First-principles data

| crystal | symmetry | functional | result |
|---|---|---|---|
| Sr3Ag4Si2 | C2/m | r²SCAN | mean atoms-in-molecules (AIM) basin volume for Sr 20.2 Å³; mean atoms-in-molecules (AIM) basin volume for Ag 28.5 Å³; mean atoms-in-molecules (AIM) basin volume for Si 28.7 Å³ |
| B2 PdIn | - | r²SCAN | mean atoms-in-molecules (AIM) basin volume for Pd 18.5 Å³; mean atoms-in-molecules (AIM) basin volume for In 16.4 Å³ |
| V3Ru3Si2 | R3m | r²SCAN | mean atoms-in-molecules (AIM) basin volume for V 9.6 Å³; mean atoms-in-molecules (AIM) basin volume for Ru 16.3 Å³; mean atoms-in-molecules (AIM) basin volume for Si 12.4 Å³ |
| Na2Hf2SnSe6 | C2/m | r2SCAN+rVV10 | mean atoms-in-molecules (AIM) basin volume for Na 9.5 Å³; mean atoms-in-molecules (AIM) basin volume for Hf 13.5 Å³; mean atoms-in-molecules (AIM) basin volume for Sn 22.0 Å³; mean atoms-in-molecules (AIM) basin volume for Se 35.2 Å³ |
| CaAg2Au | Cmcm | r²SCAN | mean atoms-in-molecules (AIM) basin volume for Ca 14.3 Å³; mean atoms-in-molecules (AIM) basin volume for Ag 23.1 Å³; mean atoms-in-molecules (AIM) basin volume for Au 25.4 Å³ |
| Pd4Cu5Ag | P4/mmm | r²SCAN | mean atoms-in-molecules (AIM) basin volume for Pd 15.7 Å³; mean atoms-in-molecules (AIM) basin volume for Cu 11.1 Å³; mean atoms-in-molecules (AIM) basin volume for Ag 16.0 Å³ |
| CuP2TeO8 | P21/m | r2SCAN+U | mean atoms-in-molecules (AIM) basin volume for Cu 11.2 Å³; mean atoms-in-molecules (AIM) basin volume for P 2.8 Å³; mean atoms-in-molecules (AIM) basin volume for Te 15.2 Å³; mean atoms-in-molecules (AIM) basin volume for O 14.7 Å³ |
| CaRh2Al2 | P4/mbm | r²SCAN | mean atoms-in-molecules (AIM) basin volume for Ca 12.5 Å³; mean atoms-in-molecules (AIM) basin volume for Rh 25.7 Å³; mean atoms-in-molecules (AIM) basin volume for Al 8.3 Å³ |
| La2GaSn | Amm2 | r²SCAN | mean atoms-in-molecules (AIM) basin volume for La 27.2 Å³; mean atoms-in-molecules (AIM) basin volume for Ga 30.5 Å³; mean atoms-in-molecules (AIM) basin volume for Sn 36.6 Å³ |
| Sc3Zr | Imm2 | r²SCAN | mean atoms-in-molecules (AIM) basin volume for Sc 17.3 Å³; mean atoms-in-molecules (AIM) basin volume for Zr 45.2 Å³ |
| Cs3K2PuF9 | P-3m1 | r2SCAN+U | mean atoms-in-molecules (AIM) basin volume for Cs 38.1 Å³; mean atoms-in-molecules (AIM) basin volume for K 18.5 Å³; mean atoms-in-molecules (AIM) basin volume for Pu 16.4 Å³; mean atoms-in-molecules (AIM) basin volume for F 18.3 Å³ |
| Cs2Be3Se4 | Ibam | r²SCAN | mean atoms-in-molecules (AIM) basin volume for Cs 34.1 Å³; mean atoms-in-molecules (AIM) basin volume for Be 2.5 Å³; mean atoms-in-molecules (AIM) basin volume for Se 36.9 Å³ |
| dicesium zinc tetraiodide | Pnma | r2SCAN+rVV10 | mean atoms-in-molecules (AIM) basin volume for Cs 41.6 Å³; mean atoms-in-molecules (AIM) basin volume for Zn 15.2 Å³; mean atoms-in-molecules (AIM) basin volume for I 54.2 Å³ |
| Zr6MnAs2 | P-62m | r²SCAN | mean atoms-in-molecules (AIM) basin volume for Zr 17.6 Å³; mean atoms-in-molecules (AIM) basin volume for Mn 22.1 Å³; mean atoms-in-molecules (AIM) basin volume for As 25.7 Å³ |
| cesium tetradecahydrononaborate | P-1 | r²SCAN | mean atoms-in-molecules (AIM) basin volume for Cs 39.4 Å³; mean atoms-in-molecules (AIM) basin volume for B 5.9 Å³; mean atoms-in-molecules (AIM) basin volume for H 10.5 Å³ |
| LaAuIn3 | I4mm | r²SCAN | mean atoms-in-molecules (AIM) basin volume for La 25.5 Å³; mean atoms-in-molecules (AIM) basin volume for Au 28.0 Å³; mean atoms-in-molecules (AIM) basin volume for In 24.6 Å³ |
| FrCeAuSe3 | Cmcm | r2SCAN+rVV10 | mean atoms-in-molecules (AIM) basin volume for Fr 40.8 Å³; mean atoms-in-molecules (AIM) basin volume for Ce 19.2 Å³; mean atoms-in-molecules (AIM) basin volume for Au 24.2 Å³; mean atoms-in-molecules (AIM) basin volume for Se 33.2 Å³ |
| Zr3Fe3GaGe2 | P-62m | r²SCAN | mean atoms-in-molecules (AIM) basin volume for Zr 14.5 Å³; mean atoms-in-molecules (AIM) basin volume for Fe 15.0 Å³; mean atoms-in-molecules (AIM) basin volume for Ga 16.8 Å³; mean atoms-in-molecules (AIM) basin volume for Ge 21.0 Å³ |
| Ca3ScZr2As6 | C2/m | r²SCAN | mean atoms-in-molecules (AIM) basin volume for Ca 13.7 Å³; mean atoms-in-molecules (AIM) basin volume for Sc 11.3 Å³; mean atoms-in-molecules (AIM) basin volume for Zr 14.5 Å³; mean atoms-in-molecules (AIM) basin volume for As 32.8 Å³ |
| Ba2Ce3O8 | C2/m | r²SCAN | mean atoms-in-molecules (AIM) basin volume for Ba 27.7 Å³; mean atoms-in-molecules (AIM) basin volume for Ce 16.6 Å³; mean atoms-in-molecules (AIM) basin volume for O 18.0 Å³ |
| Y8In | I4/mmm | r²SCAN | mean atoms-in-molecules (AIM) basin volume for Y 30.4 Å³; mean atoms-in-molecules (AIM) basin volume for In 43.7 Å³ |
| NiRhGe2 | Pmc21 | r²SCAN | mean atoms-in-molecules (AIM) basin volume for Ni 12.1 Å³; mean atoms-in-molecules (AIM) basin volume for Rh 16.3 Å³; mean atoms-in-molecules (AIM) basin volume for Ge 14.2 Å³ |
| Zr6PtAs2 | P-62m | r²SCAN | mean atoms-in-molecules (AIM) basin volume for Zr 17.2 Å³; mean atoms-in-molecules (AIM) basin volume for Pt 27.2 Å³; mean atoms-in-molecules (AIM) basin volume for As 25.8 Å³ |
| Hf4RhIr3 | I4/mmm | r²SCAN | mean atoms-in-molecules (AIM) basin volume for Hf 12.6 Å³; mean atoms-in-molecules (AIM) basin volume for Rh 19.3 Å³; mean atoms-in-molecules (AIM) basin volume for Ir 23.5 Å³ |